{"formula": "Ca2Pt4CuSb3", "sg": "P-4m2", "xc": "r2SCAN", "free-carrier plasma energy without interband screening [eV]": 4.26, "lowest bare plasma energy over all polarisations [eV]": 3.31, "energy of the lowest plasmon mode [eV]": 13.85, "localised surface plasmon Q factor (−ε_1/ε_2) for 633 nm light": 0.25, "solar absorptance of an opaque sample [%]": 45, "T_vis of a 10 nm film [%]": 39}
{"formula": "ThPoS", "sg": "Pnma", "xc": "r2SCAN+rVV10", "ΔE(VB1–VB2) [eV]": 0.17}